We ran derived from G0W0 from HSE06 on BiInS3 (P21/m) and found that its Eg(G0W0) − Eg(HSE06) is 0.20 eV.
When Be2SeS (P-4m2, No. 115) is calculated with derived from G0W0 from HSE06, the Eg(G0W0) − Eg(HSE06) is 0.97 eV.
We ran derived from G0W0 from HSE06 on BaMo2O6(SeO3) (P21) and found that its Eg(G0W0) − Eg(HSE06) is 1.18 eV.
We ran derived from G0W0 from HSE06 on In5P3S3 (Cm, No. 8) and found that its Eg(G0W0) − Eg(HSE06) is 0.31 eV.
When TeSe3O9 (Cc, No. 9) is calculated with derived from G0W0 from HSE06, the Eg(G0W0) − Eg(HSE06) is 1.11 eV.
We ran derived from G0W0 from HSE06 on Zn2GeSiN4 (P21, No. 4) and found that its Eg(G0W0) − Eg(HSE06) is 0.61 eV.
When Mg2TeSe (R3m, No. 160) is calculated with derived from G0W0 from HSE06, the Eg(G0W0) − Eg(HSE06) is 0.99 eV.
When In3AlP4 (I-42m) is calculated with derived from G0W0 from HSE06, the Eg(G0W0) − Eg(HSE06) is 0.24 eV.